Task: estimate the PBE+D3(BJ) result for TaZrTe3S (Pm).
Answer: electronic density of states near the Fermi level (within about 0.4 eV) 0.507 states/eV per atom and mixing energy relative to TaZrS4 and TaZrTe4 in the P2/m structure 23.23 meV atom⁻¹

Q: What does DFT (PBEsol) give for Ti3AlO6 (R3)?
A: The electronic density of states near the Fermi level (within about 0.4 eV) is 0.565 states/eV per atom and the mixing energy relative to Al2O3 and Ti2O3 in the R-3c structure is 74.60 meV atom⁻¹.

Task: estimate the GFN1-xTB (tight binding) result for the point defect In_Si (next to 2 C) in Si2CGe (Pmm2) (1/16 substitution).
Answer: electronic density of states near the Fermi level (within about 0.4 eV) 0.173 states/eV per atom

Task: estimate the DFT (PBEsol) result for the neutral point defect V_Os in A15 Mo3Os (32-atom supercell).
Answer: electronic density of states near the Fermi level (within about 0.4 eV) 0.960 states/eV per atom

Q: What does DFT-LDA give for Hf4ZrSc3Si4Ge4 (Cm)?
A: The electronic density of states near the Fermi level (within about 0.4 eV) is 0.438 states/eV per atom.

Q: What does r2SCAN meta-GGA give for Nb3CN2 (P-6m2)?
A: The electronic density of states near the Fermi level (within about 0.4 eV) is 0.372 states/eV per atom.

Q: What does DFT (PBEsol) give for the neutral point defect Ni_Hf in SrHfNi2Sb2 (R3m) (24-atom supercell) (remark: doubtful)?
A: The electronic density of states near the Fermi level (within about 0.4 eV) is 0.457 states/eV per atom.

Task: estimate the DFT (PBE) result for the neutral point defect B_i in Pt2Sn3 (P63/mmc) (30-atom supercell) (remark: doubtful).
Answer: electronic density of states near the Fermi level (within about 0.4 eV) 0.336 states/eV per atom